We ran r²SCAN on CrTi3Se6 (space group #148) and found that its Cr-site Vzz is -1.08 ×10²¹ V/m², its EFG asymmetry (Cr) is 0.00, its Cr quadrupolar coupling constant CQ (absolute value) is 3.93 MHz, its highest zero-field quadrupole resonance frequency of the Cr nuclei is 1.97 MHz, its Se-site Vzz is 5.77 ×10²¹ V/m² and its EFG asymmetry (Se) is 0.43. We ran r²SCAN on BaPd12B6 (space group #166) and found that its Ba-site Vzz is -1.09 ×10²¹ V/m², its EFG asymmetry (Ba) is 0.00, its Ba quadrupolar coupling constant CQ (absolute value) is 6.19 MHz, its highest zero-field quadrupole resonance frequency of the Ba nuclei is 3.10 MHz, its B-site Vzz is 0.84 ×10²¹ V/m² and its EFG asymmetry (B) is 0.20.